Computed values

PBEsol predicts that the (100) surface of AlGaBAs$_3$ in Imm2, No. 44 (7.5 Å thick) has a γ$_{surf}$ of 0.8 J m-2.
rev-vdW-DF2 predicts that the (11-20) surface of BaLi$_4$As$_2$ in R-3m, No. 166 (11.1 Å thick) (remark: doubtful: it includes the strain energy of another functional's geometry) has a γ$_{surf}$ of 0.8 J m-2.
HSE06 predicts that the (10-10) surface of calcium nitride in R-3c, No. 167 (3.5 Å thick) has a γ$_{surf}$ of 0.7 J m-2.
EAM (force field) predicts that the (010) surface of Ni$_2$Pt$_3$Co in Cmmm, No. 65 (17.0 Å thick) has a γ$_{surf}$ of 2.5 J m-2.
HSE06 predicts that the (110) surface of AgPdZrMg in F-43m, No. 216 (9.3 Å thick) (remark: doubtful: it includes the strain energy of another functional's geometry) has a γ$_{surf}$ of 1.2 J m-2.
LDA predicts that the (11-20) surface of Bi$_2$AlGa in R3m, No. 160 (9.0 Å thick) (remark: doubtful: it includes the strain energy of another functional's geometry) has a γ$_{surf}$ of 0.5 J m-2.
HSE06 gives the (001) surface of IrBaP in Cmce, No. 64 (3.8 Å thick) (remark: doubtful: it includes the strain energy of another functional's geometry) a γ$_{surf}$ of 1.2 J m-2.
PET-OMAD-S (machine-learned potential) gives the (010) surface of In$_4$Au$_3$Sb$_2$ in Immm, No. 71 (4.7 Å thick) a γ$_{surf}$ of 0.5 J m-2.
MACE-MPA-0 (machine-learned potential) predicts that the (100) surface of NiNbSi in P4/nmm, No. 129 (8.8 Å thick) has a γ$_{surf}$ of 2.5 J m-2.
vdW-DF3-opt1 gives the (110) surface of BiIrSc in F-43m, No. 216 (6.8 Å thick) (remark: doubtful: it includes the strain energy of another functional's geometry) a γ$_{surf}$ of 1.3 J m-2.
HISS predicts that the (100) surface of Pd$_4$PtMg in Cmmm, No. 65 (5.9 Å thick) (remark: doubtful: it includes the strain energy of another functional's geometry) has a γ$_{surf}$ of 1.5 J m-2.
r2SCAN gives the (101) surface of scheelite-type calcium tungstate (14.2 Å thick) (remark: doubtful: the cell isn't fully relaxed) a γ$_{surf}$ of 0.7 J m-2.